First-principles data

We ran r2SCAN on a self-localized hole in tetragonal ScGeSbO<sub>6</sub> (space group P4<sub>2</sub>nm) and found that its trapping energy is 0.27 eV, its level above valence band is 1.40 eV, its distortion energy is 1.13 eV and its hopping barrier is 0.27 eV.
When a self-localized hole in sillimanite (Al<sub>2</sub>SiO<sub>5</sub>) (space group Pnma) is calculated with r2SCAN, the trapping energy is 1.06 eV, the level above valence band is 2.68 eV, the distortion energy is 1.62 eV and the hopping barrier is 0.54 eV.
When a self-trapped electron in RbSb2 (space group C2/m) is calculated with r²SCAN+rVV10 (remark: no self-trapped carrier was found), the trapping energy is 0.00 eV.
We ran r2SCAN on a self-localized hole in rhombohedral AgNO<sub>3</sub> (space group R3c) and found that its trapping energy is 0.73 eV, its level above valence band is 1.65 eV, its distortion energy is 0.92 eV and its hopping barrier is 0.19 eV.
We ran r²SCAN+rVV10 on a self-trapped electron in Ga7AlSb8 (space group F-43m) (remark: no self-trapped carrier was found) and found that its trapping energy is 0.00 eV.
When electron self-trapping in ε-GaSe is calculated with r²SCAN+rVV10 (remark: no self-trapped carrier was found), the trapping energy is 0.00 eV.
We ran r²SCAN+rVV10 on electron self-trapping in rhombohedral AlZnSbTe (space group R3m) (remark: no self-trapped carrier was found) and found that its trapping energy is 0.00 eV.
We ran r2SCAN on electron self-trapping in tetragonal Sn<sub>3</sub>Ba<sub>4</sub>O<sub>10</sub> (space group I4/mmm) (remark: no self-trapped carrier was found) and found that its trapping energy is 0.00 eV.
We ran r²SCAN+rVV10 on a self-localized hole in orthorhombic Ge<sub>2</sub>SeS (space group Pmc2<sub>1</sub>) (remark: no self-trapped carrier was found) and found that its trapping energy is 0.00 eV.
When a self-trapped electron in Zn2MoO4(TeO3) (space group P21) is calculated with r2SCAN, the trapping energy is 0.65 eV, the level below conduction band is 1.51 eV, the distortion energy is 0.86 eV and the hopping barrier is 0.28 eV.
When electron self-trapping in monoclinic TaMg<sub>2</sub>N<sub>3</sub> (space group C2/m) is calculated with r2SCAN (remark: no self-trapped carrier was found), the trapping energy is 0.00 eV.
When a self-localized hole in rhombohedral LaSrAsSe (space group R3m) is calculated with r²SCAN+rVV10 (remark: no self-trapped carrier was found), the trapping energy is 0.00 eV.